DFT results

Compound  Symmetry  Method  Result  experiment
VRu$_4$Ge$_3$  I4/mmm  DFT-r2SCAN  net magnetization 0.00 μ_B/atom  -
ε-Cu$_3$Sn  Cmcm  DFT-r2SCAN  interband imaginary permittivity ε″ at 0.5 eV 67; interband imaginary permittivity ε″ at 0.75 eV 30; interband imaginary permittivity ε″ at 1 eV 13; interband imaginary permittivity ε″ at 1.25 eV 8.0; interband imaginary permittivity ε″ at 1.5 eV 7.9; interband imaginary permittivity ε″ at 2 eV 17  -
Cu$_3$OsCl$_8$  C222  DFT-r2SCAN  heat of formation -0.65 eV atom⁻¹  -
Pd$_9$PtSn$_2$  P4/mmm  DFT-r2SCAN  electric field gradient V$_{zz}$ at Sn -1.94 ×10²¹ V/m²; EFG asymmetry (Sn) 0.00  -
ZrNb$_2$Ga$_4$  I4/mmm  DFT-r2SCAN  volume per atom 17.1 Å³/atom  -
AgCa2NSr  P4/mmm  r²SCAN+rVV10  wavelength of the reflectance dip 690 nm; dip reflectivity R$_{dip}$ 15 %  -
YIrGa$_4$Al  P4/mmm  DFT-r2SCAN  CIE 1976 lightness 79; colour parameter a* -3; CIE 1976 b* coordinate 8; C*$_{ab}$ 8  -
Y$_{11}$Pt$_4$Al$_9$  Cmmm  DFT-r2SCAN  D(E$_F$) with spin-orbit interaction 0.43 per eV per atom; binding energy per atom relative to free atoms (SOC included) 4.86 eV atom⁻¹  -
P4O9  R-3c  r²SCAN+rVV10 shifted to the HSE06 gap  ordinary refractive index at 589 nm 1.70; refractive index n in the crystallographic c direction at λ = 589 nm 1.66  -
α-zirconium diiodide  -  DFT-HSE06  computed smallest direct gap 0.74 eV; computed E$_{gap}$ with SO coupling 0.65 eV; computed smallest direct gap including spin–orbit coupling (SOC) 0.74 eV  band gap = 0.1 eV (α (β-MoTe2 type), approximate, electrical)
La$_4$CoSb$_2$  I4/mmm  r²SCAN+rVV10  CIE 1976 lightness 69; colour parameter a* 1; CIE 1976 b* coordinate 0.00; C*$_{ab}$ 1  -
AsBrZn2  I-42d  r²SCAN+rVV10 shifted to the HSE06 gap  long-wavelength refractive index 2.49; electronic part of the relative permittivity (ε$_{el}$) 6.20; refractive index n (λ = 589 nm) 2.72; birefringence Δn at long wavelengths 0.069; birefringence at 589 nm 0.080; direct absorption onset at α = 1 μm⁻¹ 2.34 eV  -